Simulation summary

formula & space group & case & method & calculated bandgap energy [eV] \\
\hline
SnGe2Se6 & C2/c & - & HSE12 & 2.42 \\
As1 Ca1 Cs1 & P4/nmm & - & DFT-HSE06 & 2.18 \\
Ag1 Ca1 La1 Se1 Te2 & Cmcm & - & DFT-r2SCAN & 1.27 \\
B1 Ba1 F2 Ga1 O3 & P6_3/m & on the lattice of BaAlBO3F2 & DFT-HSE06 & 7.35 \\